Computed values

Task: estimate the GGA-PBEsol result for a monoclinic Ag2CuSn(010) slab [P21/m] (9.1 Å film).
Answer: density of states N(E) averaged over approximately EF ± 0.2 eV 0.269 states/eV per atom

Task: estimate the GGA-PBEsol result for a tetragonal Ga2Ta3(100) slab [P4/mbm] (6.9 Å film).
Answer: density of states N(E) averaged over approximately EF ± 0.2 eV 0.778 states/eV per atom

Q: What does GGA-PBE give for the (010) surface of MnP-type PdGe [Pnma] (7.1 Å film)?
A: The electron work function is 4.41 eV.

Q: What does GFN1-xTB (tight binding) give for a neutral Si vacancy (site 2 of 4) in trigonal CGeSi4 [P3m1] (24-atom cell)?
A: The density of states N(E) averaged over approximately EF ± 0.4 eV is 0.275 states/eV per atom.